Computed values

Calculations on Ba3Au8Zn3 [C2/m] with r²SCAN yield a formation energy per atom of -0.6 eV atom⁻¹. Calculations on MnTi3 [P4/mmm] with r²SCAN yield a formation energy per atom of 0.0 eV atom⁻¹. Calculations on Zr3Ru4Zn [R-3m] with r²SCAN yield a formation energy per atom of -0.6 eV atom⁻¹. Calculations on Sr4MgZn3 [Pmm2] with r²SCAN yield a formation energy per atom of -0.1 eV atom⁻¹. With r2SCAN+rVV10, we obtain for C14H32B2CoO18 [P-1] a formation energy per atom of -0.8 eV atom⁻¹. With r2SCAN+rVV10, we obtain for C13H12O2S2 [P2_1] a formation energy per atom of -0.1 eV atom⁻¹. Calculations on Fe4GeO8 [C2/m] with r2SCAN+U yield a formation energy per atom of -1.7 eV atom⁻¹. With r2SCAN+rVV10, we obtain for GaCdBrCl4 [C2/m] a formation energy per atom of -1.2 eV atom⁻¹.